Computed values

ordered FrBa$_{0.5}$Sr$_{0.5}$F$_{3}$ [#225], -2% biaxial strain in the (111) plane
functional: HSE06+BSE
refractive index at 589 nm with excitons: 1.572

CsKO [#129]
functional: HSE06
remark: without LO-TO splitting
top optical phonon: 349 cm⁻¹

C$_{2}$Zr$_{3}$ [#164]
functional: rev-vdW-DF2
lowest optical phonon at the zone centre (negative if imaginary): 122.7 cm⁻¹

CY$_{2}$Zn [#194]
functional: PET-OMat-S (machine-learned potential)
volume: 21.3 Å³ per atom

ordered ScTe$_{0.5}$Se$_{1.5}$ [#1], -4.5% biaxial strain in the (010) plane, other dimensions held
functional: PBEsol
remark: without LO-TO splitting
top optical phonon: 309 cm⁻¹

ordered In$_{0.6}$Al$_{0.4}$As$_{0.2}$Sb$_{0.8}$ [#160], at 1.5 GPa
functional: M08-HX
calculated band gap: 2.75 eV

RbTe$_{4}$TlY$_{2}$ [#187]
functional: SCAN+rVV10
calculated band gap: 1.39 eV

In$_{2}$S$_{2}$Te$_{2}$Zn [#1]
functional: MACE-MPA-0 (machine-learned potential)
bulk modulus: 30 GPa

KMgCuSe2 [P2/c]
functional: LDA
remark: doubtful: it includes the strain energy of another functional's geometry
energy of formation: -0.84 eV per atom

ordered Mg$_{0.4}$Cd$_{0.6}$S$_{0.6}$Te$_{0.4}$ [#160]
functional: PET-OMat-S+D3(BJ) (machine-learned potential)
lowest optical phonon at the zone centre (negative if imaginary): 21.30 cm⁻¹

InSbSn [#156]
functional: vdW-DF3-opt1
volume: 28.7 Å³ per atom

Ba2SrMg6N6 [P-31m]
functional: r2SCAN
mean lattice thermal conductivity at 300 K: 4.514 W/(m K)
lattice thermal conductivity across the c axis at 300 K: 5.231 W/(m K)
lattice thermal conductivity along the c axis at 300 K: 3.079 W/(m K)
mean lattice thermal conductivity at 300 K with a single isotope of each element: 4.563 W/(m K)